{"compound": "(01-12)-oriented Mn3C2 surface", "space_group": "R-3c, #167", "method": "r2SCAN", "surface energy [J/m²]": 1.75}
{"compound": "Ti5NbIr6", "space_group": "Immm", "system": "(100) surface", "method": "r2SCAN", "work function [eV]": 4.55}
{"compound": "NiZr(BO3)2", "space_group": "R-3", "system": "(01-12) surface, against: GaAs", "method": "band alignment (HSE06, as a correction to r2SCAN+U)", "remark": "about 1.2 eV more on a face of like energy", "limiting barrier from GaAs by HSE06 at the most stable face [eV]": 0.34}
{"compound": "ordered Hf0.5Zr0.5B2", "space_group": "Pmmm, #47", "method": "r2SCAN", "density [g/cm³]": 8.59, "energy above competing phases [meV/atom]": 0, "cohesive energy [eV/atom]": 7.20, "states at Fermi level [per eV per atom]": 0.09}
{"compound": "ZnBeSi2N4", "space_group": "I-4, #82", "system": "S(i)", "method": "r2SCAN, against HSE06's band edges", "defect's donor level, below the conduction-band bottom [eV]": 2.49, "defect's deepest level, from the nearer band edge [eV]": 2.29}
{"compound": "MgNiAl4", "space_group": "Pmma, #51", "method": "r2SCAN", "mean energy of a set of vacancies [eV]": 0.88}
{"compound": "ScSiS3", "space_group": "P-31m, #162", "method": "HSE06", "calculated least direct gap [eV]": 2.02}
{"compound": "Pd2Bi", "space_group": "I4/mmm, #139", "method": "PBEsol", "mean energy of a set of vacancies [eV]": 0.93}
{"compound": "terbium manganite", "space_group": "P63cm, #185", "system": "O(i)", "method": "r2SCAN", "remark": "4f moments left out", "binding energy of one added O atom [eV]": 0.53, "volume that one added O atom takes up [Å³]": 2.7, "change of the cell's net moment with one O atom added [μB]": -2}
{"compound": "La2Ag2Sn3", "space_group": "Cmcm, #63", "method": "r2SCAN+rVV10", "volume [Å³ per atom]": 26.0}
{"compound": "Zr2InN", "space_group": "P63/mmc", "method": "r2SCAN+rVV10", "density [g/cm³]": 7.45, "energy above competing phases [meV/atom]": -15, "cohesive energy [eV/atom]": 6.10, "states at Fermi level [per eV per atom]": 0.40, "measured": "density 7.53 g/cm³ (theoretical density from lattice parameters)"}
{"compound": "Sc4N3", "space_group": "C2/m", "method": "r2SCAN", "shear modulus [GPa]": 118, "Young's modulus [GPa]": 284}
{"compound": "Ge2TcSi21O48", "space_group": "P1", "method": "r2SCAN", "density [g/cm³]": 2.89, "energy above competing phases [meV/atom]": 56, "cohesive energy [eV/atom]": 6.26}
{"compound": "(10-11)-oriented cobalt arsenide surface", "space_group": "P63/mmc, #194", "method": "r2SCAN", "work function [eV]": 4.77}
{"compound": "CdInSbTe", "space_group": "R3m, #160", "method": "HSE06+D3", "volume [Å³ per atom]": 33.5}
{"compound": "NiAs-type cobalt monoantimonide", "method": "r2SCAN+rVV10", "density [g/cm³]": 9.09, "energy above competing phases [meV/atom]": 52, "cohesive energy [eV/atom]": 3.94, "states at Fermi level [per eV per atom]": 0.49, "measured": "density 8.8 g/cm³ (hexagonal, 298 K)"}
{"compound": "LiCo2P5O15", "space_group": "Pc, #7", "method": "r2SCAN+U", "bulk modulus [GPa]": 73}
{"compound": "(11-20)-oriented LaVGe3 surface", "space_group": "P63/mmc, #194", "method": "r2SCAN+rVV10", "surface energy [J/m²]": 1.50}
{"compound": "SrMg5Al2", "space_group": "Immm, #71", "method": "r2SCAN", "net moment [μB per atom]": 0.00}
{"compound": "Tb2Pd2In", "space_group": "P4/mbm", "method": "r2SCAN", "energy of formation [eV per atom]": -0.95}
{"compound": "(102)-oriented HgBeSe2 surface", "space_group": "I-42d, #122", "method": "r2SCAN+rVV10", "surface energy [J/m²]": 0.46}
{"compound": "TiV3C", "space_group": "Pnma, #62", "system": "Br(i)", "method": "r2SCAN", "change of the cell's net moment with one Br atom added [μB]": 0.00}
{"compound": "Ca19In8N7", "space_group": "Fm-3m, #225", "method": "r2SCAN", "volume [Å³ per atom]": 23.2}
{"compound": "Ag2CdSiSe2S2", "space_group": "Pc, #7", "system": "elements: metals", "method": "HSE06", "energy of the cheapest swap of two unlike atoms [eV]": 0.24}
{"compound": "BiGa2Se4", "space_group": "P4/nnc", "method": "r2SCAN", "bulk modulus [GPa]": 22}
{"compound": "(103)-oriented Sc2Ni3P4 surface", "space_group": "P-4m2, #115", "method": "r2SCAN", "adsorption energy of whole H2 in r2SCAN [eV]": -0.32}
{"compound": "La2PbHO", "space_group": "I-4m2, #119", "method": "r2SCAN+rVV10", "elongation of the equilibrium shape": 1, "flatness of the equilibrium shape": 1.004, "share of the equilibrium shape on its main form of face [%]": 60, "mean surface energy of the equilibrium shape [J/m²]": 0.98, "formation energy of a 5 nm particle [eV per atom]": -1.661, "sphericity of the equilibrium shape": 0.93}
{"compound": "Ti3Tc2Pd", "space_group": "P4/mmm, #123", "method": "r2SCAN", "shear modulus [GPa]": 81, "Young's modulus [GPa]": 215}
{"compound": "ZnAl10O16", "space_group": "Cm", "method": "r2SCAN", "calculated band gap [eV]": 4.08}
{"compound": "Zr3Cu4Si2", "space_group": "P-62m, #189", "method": "r2SCAN", "bulk modulus [GPa]": 150}
{"compound": "Y2MnFeO6", "space_group": "P21/c, #14", "method": "r2SCAN+U", "volume [Å³ per atom]": 11.3}
{"compound": "(010)-oriented NaLa(CO3)2 surface", "space_group": "Pmc21, #26", "method": "band alignment in G0W0 (on r2SCAN's bands)", "remark": "a learned potential puts a cut that couldn't be used 0.09 J/m² lower", "ionisation energy by G0W0 at the most stable face [eV]": 7.96, "electron affinity by G0W0 at the most stable face [eV]": -0.90}